RPBE predicts that AsH₃ adsorbed on bare Ti-terminated TiN(111) (coverage 1.08 per nm², intact) (remark: the slab's magnetism is unchecked; at best metastable, as a reacted form is lower in r2SCAN+rVV10) has a shortest As(adsorbate)-Ti(surface) bond length of 2.67 angstrom.